Simulation summary

Q: What does r2SCAN+rVV10 give for a surface Rh atom (bonded to 9 Rh; level with the surface's top heavy atom; one of 16 alike) of bare (111)-oriented rhodium surface?
A: The min. Rh-Rh bond distance is 2.65 Å and the maximum Rh–Rh bond length is 2.68 Å.